Computed values

Q: What does r2SCAN+rVV10 give for Na2GeSe3 in P21/c?
A: The phonon-screened binding energy E_b of the lowest-energy exciton is 0.0715 eV, the radius a_X of the lowest-lying exciton (lattice polarisation included) is 12.6 Å, the ħω_ph at 90% of cumulative ionic screening is 39 meV, the phonon-screening-induced relative reduction in E_b of the lowest exciton is 44 % and the direct-exciton binding energy E_b divided by the energy ħω of the highest polar modes is 1.84.

Task: estimate the GGA-PBEsol result for LiInS2 in Cmmm.
Answer: phonon-screened binding energy E_b of the lowest-energy exciton 0.0630 eV, radius a_X of the lowest-lying exciton (lattice polarisation included) 15.7 Å, phonon-screening-induced relative reduction in E_b of the lowest exciton 43 %, ħω_ph at 90% of cumulative ionic screening 54 meV and direct-exciton binding energy E_b divided by the energy ħω of the highest polar modes 1.18